PSi in R3m by HSE06+D3(BJ) (remark: doubtful: it includes the strain energy of another functional's geometry) => formation enthalpy -0.1 eV/atom; vs lab value: PSi (Cmc21): formation enthalpy = -15 kcal/mol
HfTiMnRu in P4mm by r2SCAN => formation enthalpy -0.4 eV/atom
Co2P2Zr in P-3m1 by MACE-MPA-0 (machine-learned potential) => formation enthalpy -0.9 eV/atom
AgGaGeSe4 in I-4 by r2SCAN => formation enthalpy -0.5 eV/atom
AuHfZn2 in Fm-3m by vdW-DF-cx => formation enthalpy -0.3 eV/atom
Al6CaPd in P4/mmm by GAM (remark: doubtful: it relaxed to a cell whose proportions differ from the given one's by over 8%) => formation enthalpy 0.2 eV/atom
Al2CoYZn in I4mm by SCAN (remark: doubtful: it includes the strain energy of another functional's geometry) => formation enthalpy -0.4 eV/atom
SSe2Y2 in C2/m by PBEsol => formation enthalpy -2.0 eV/atom
Sr3Al2MoO9 in P-3m1 by r2SCAN+D3(BJ)-ATM => formation enthalpy -3.1 eV/atom
Zn2SnGePAs3 in P1 by HSE06 => formation enthalpy -0.3 eV/atom
La8AgAuAl2 in I4/mmm by revTPSS (remark: doubtful: it includes the strain energy of another functional's geometry) => formation enthalpy -0.2 eV/atom
In7P4Sb3 in R3m by r2SCAN+SOC (remark: doubtful: it includes the strain energy of another functional's geometry) => formation enthalpy -0.3 eV/atom
ordered HgSe0.25Te0.75 in P-4m2 by PBEsol => formation enthalpy -0.2 eV/atom
AgCOsY2 in P4/mmm by HSE06 => formation enthalpy -0.5 eV/atom
HfMoCu in P4/nmm by RPA@r2SCAN (remark: doubtful: it includes the strain energy of another functional's geometry) => formation enthalpy -0.1 eV/atom
C4MoSiV2 in P3m1 by LAK (remark: doubtful: it includes the strain energy of another functional's geometry) => formation enthalpy 0.1 eV/atom